DFT results

Formula & Space group & System & Theory & Remark & Result \\
\hline
Cu$_2$Se$_3$ & Cmcm & +1.6% (010) biaxial strain & rev-vdW-DF2 & - & electronic density of states near the Fermi level (within about 0.2 eV) 0.484 states/eV per atom; E$_{strain}$ 1.506 meV/atom; mean biaxial stress (tension positive) 0.922 GPa \\
Cs2PtAs2 & Cmcm & - & DFT (LDA) & doubtful: it includes the strain energy of another functional's geometry & ΔH$_f$ -0.51 eV atom⁻¹ \\
lithium metagermanate & Cc & - & SevenNet-l3i5 (machine-learned potential) & - & ΔH$_f$ -1.95 eV atom⁻¹ \\
Al$_6$CoGe$_2$ & P$\bar{6}$ & - & DFT (r2SCAN) & - & volume per atom 16.3 A^3/atom \\
CaF$_4$H$_2$ & Fddd & - & PET-MAD-S 1.6 (machine-learned potential) & - & ΔH$_f$ -2.81 eV atom⁻¹ \\
N$_4$Ta$_2$Ti$_3$ & C2/m & P = 4 GPa & BLYP & - & electronic density of states near the Fermi level (within about 0.2 eV) 0.543 states/eV per atom \\
Ca4Ir2Pt2AlGa & C2 & - & DFT-PBEsol & - & electronic density of states near the Fermi level (within about 0.2 eV) 0.448 states/eV per atom \\
VNi2Si3 & Ibam & - & DFT (r2SCAN) & - & volume per atom 13.3 A^3/atom \\
C20H12N4NiS8 & P-1 & at 3 GPa & rVV10 & - & cell parameter a 5.552 Å; length of lattice vector b 7.180 Å; unit-cell edge length c 12.86 Å; density 2.109 g/cm³; mean NN distance 1.306 Å; shortest center-to-vertex distance in the C coordination polyhedron 1.090 Å \\
AgClH$_2$O & Pmma & -2% (001) biaxial strain & hybrid DFT (HSE06) & - & photon energy at which the absorption coefficient reaches 10 μm⁻¹ 5.236 eV; reflectance at 589 nm 8.083 %; refractive index at 589 nm 1.794; 589 nm extinction coefficient 0.000; refractive index at 193 nm 1.949; 193 nm extinction coefficient 0.476 \\
BaO$_8$Ta$_3$ & C2/m & fixed BaV$_3$O$_8$ cell & hybrid DFT (HSE06) & - & calculated energy band gap 0.00 eV \\
Cu2Al2Se3Te & Pm & - & rev-vdW-DF2 & - & ⟨d⟩ from the Cu site to its 4 NNs 2.500 Å \\
Au2Ga2S3Te & C2 & - & hybrid DFT (HSE06) & - & ΔH$_f$ -0.41 eV atom⁻¹ \\
Ni$_5$PdSe$_2$Te$_6$ & R3m & P = 1.5 GPa & DFT-PBEsol & - & volume per atom 20.2 A^3/atom \\
Ca$_2$O$_4$V & Pbam & in the ferromagnetic phase & rMS-RPBEl & - & magnetization M 0.14 μ_B/atom \\
PSSc$_4$SeTe & P2/m & - & DFT (r2SCAN) & - & ⟨d⟩ from the P site to its 6 NNs 2.624 Å \\
Ge$_3$Se$_{12}$Sn$_2$Ti & P1 & fixed Sn$_2$SiGe$_3$Se$_{12}$ cell & DFT (r2SCAN) & - & calculated energy band gap 1.16 eV \\
Mo$_5$Ta$_2$Ti & I4/mmm & uniaxial strain ε = +0.8% along [110] & PET-MAD-S 1.6 (machine-learned potential) & - & volume per atom 16.3 A^3/atom \\
Ag$_6$InNi$_3$Sb & Cm & uniaxial strain ε = -0.5% along [010] & DFT (r2SCAN) & - & cell parameter a 8.682 Å; length of lattice vector b 4.041 Å; unit-cell edge length c 10.64 Å; density 9.896 g/cm³; mean NN distance 2.734 Å; shortest center-to-vertex distance in the Ni coordination polyhedron 2.696 Å \\
As$_4$CaCo$_4$La & P4/mmm & - & hybrid DFT (HSE06) & - & magnetization M 0.44 μ_B/atom \\
La$_2$NiO$_6$Sn & P4/mmm & - & DFT-PBEsol & - & cell parameter a 3.943 Å; unit-cell edge length c 8.003 Å; density 7.358 g/cm³; mean NN distance 2.098 Å \\
S$_3$SiTl$_2$ & C2/m & - & SG4 & - & ΔH$_f$ -0.54 eV atom⁻¹ \\
Pt$_2$Se$_5$Te$_3$V$_2$ & P3m1 & in the ferromagnetic phase & r²SCAN+D3(BJ) & doubtful: it includes the strain energy of another functional's geometry & ΔH$_f$ -0.52 eV atom⁻¹ \\
C$_2$Li$_2$N$_2$SSe & Pm & - & PET-MAD-S 1.6 (machine-learned potential) & - & volume per atom 21.9 A^3/atom \\